Calculations on N substituting for O in α-cristobalite GeO2 [P41212] (1 in 16) with r2SCAN meta-GGA yield a calculated occupied-unoccupied gap of 2.049 eV.